Simulation summary

Task: estimate the r2SCAN+U shifted to the HSE06 gap result for VOF2 [Cc].
Answer: refractive index at 4° from [001] at a wavelength of 589 nm 1.63, n (E ∥ b, λ = 589 nm) 1.64 and refractive index nearly perpendicular to (100) at a wavelength of 589 nm 2.13

Q: What does r2SCAN give for TlAlGeS3 [P2_1/m]?
A: The hole effective mass along the b axis is 0.39 mₑ, the hole effective mass m_h* at 7° from [100] is 0.40 mₑ and the hole effective mass at 7° from the normal to the ab plane is 2.3 mₑ.

Task: estimate the r2SCAN+rVV10 result for BaSc2Te4 [Cmcm].
Answer: hole effective mass along c 0.38 mₑ, effective hole mass parallel to a 0.68 mₑ and hole effective mass along the b axis 0.80 mₑ

Q: What does r2SCAN give for BaCu(SeO3)2 [C2/c]?
A: The Ba 5p electron count per atom (filled states) is 6.0, the barycentre of the filled part of the Ba 5p band referenced to the valence band edge E_v is -10.76 eV, the Cu 3d electron count per atom (filled states) is 9.2, the barycentre of the filled part of the Cu 3d band referenced to the valence band edge E_v is -2.17 eV, the Se 4p electron count per atom (filled states) is 2.1 and the barycentre of the filled part of the Se 4p band referenced to the valence band edge E_v is -5.22 eV.

Q: What does r2SCAN give for GdZnSn2 [P4/nmm]?
A: The bulk modulus B is 65 GPa.

Task: estimate the r2SCAN+rVV10 shifted to the HSE06 gap result for AmIBr [Pnma].
Answer: calculated onset–gap separation (E_onset − E_gap) 0.18 eV, threshold energy for direct absorption of 10 per micrometer 3.09 eV, α_dir(589 nm) 0.064 per μm and photovoltaic efficiency limit of a 0.5 μm film from direct optical transitions 15.7 %

Q: What does r2SCAN give for Sc2PO [R-3m]?
A: The real permittivity ε′ at 633 nm is 1.9 and the imaginary relative permittivity (2nk) at 633 nm is 8.1.

Q: What does r2SCAN give for Ta2Ni21B6 [Fm-3m]?
A: The heat of formation is -0.32 eV/atom.

Task: estimate the r2SCAN result for Sr2CuZn4Ge3 [P-4m2].
Answer: Cu 3d electron count per atom (filled states) 9.8, barycentre of the filled part of the Cu 3d band referenced to the Fermi energy -2.85 eV, Zn 3d electron count per atom (filled states) 10, barycentre of the filled part of the Zn 3d band referenced to the Fermi energy -7.62 eV, Ge 4s electron count per atom (filled states) 1.7 and barycentre of the filled part of the Ge 4s band referenced to the Fermi energy -8.71 eV

Q: What does r2SCAN give for La5Zn4Ga [P4/mmm]?
A: The Fermi-level DOS projected onto La 5d orbitals (per eV per La atom) is 1.27, the Fermi-level DOS projected onto La 4f orbitals (per eV per La atom) is 0.14, the Fermi-level DOS projected onto Zn 3d orbitals (per eV per Zn atom) is 0.017, the Fermi-level DOS projected onto Ga 4s orbitals (per eV per Ga atom) is 0.045 and the Fermi-level DOS projected onto Ga 4p orbitals (per eV per Ga atom) is 0.58.

Q: What does r2SCAN give for RuAl6 [Cmcm]?
A: The volume-specific absorption cross-section σ_abs/V of a small sphere in H₂O (400–700 nm) is 8.2 μm²/μm³ and the volume-specific absorption cross-section σ_abs/V of a small sphere in H₂O (700–1350 nm) is 3.5 μm²/μm³.

Q: What does r2SCAN+rVV10 give for Sr2Cu [C2/m]?
A: The elastic constant C46 is -0.5 GPa.